Calculated properties

r²SCAN+rVV10 gives Na6MnSe4 (space group P63mc) a conduction-band effective mass of 0.29 m0.
r2SCAN gives Li2NdPmSe4 (space group P2/m) a conduction-band effective mass of 0.46 m0.
r2SCAN gives triclinic Tl2Te3O7 (space group P-1) a conduction-band effective mass of 0.86 m0.
r2SCAN gives rhombohedral CrTl3Na3O8 (space group R-3m) a conduction-band effective mass of 0.76 m0.
r²SCAN+rVV10 predicts that TbHoNCl3 (space group C2/m) has a conduction-band effective mass of 1.50 m0.
r²SCAN+rVV10 predicts that monoclinic CuKCsAs (space group P2_1/m) has a conduction-band effective mass of 0.40 m0.
r2SCAN predicts that AuIrF6 (space group P-1) has a conduction-band effective mass of 4.30 m0.
r2SCAN predicts that tetragonal PtOsZr2Sb2 (space group I-42d) has a conduction-band effective mass of 1.30 m0.
r²SCAN+rVV10 predicts that monoclinic Y2TmCs3S6 (space group C2/m) has a conduction-band effective mass of 0.48 m0.
r2SCAN gives monoclinic ZnCu2SiTe2Se2 (space group C2) a conduction-band effective mass of 0.14 m0.
r²SCAN+rVV10 predicts that monoclinic NpSe2I2 (space group C2/m) has a conduction-band effective mass of 12.00 m0.
r²SCAN+U+rVV10 predicts that monoclinic MnOHBr (space group C2/m) has a conduction-band effective mass of 0.33 m0.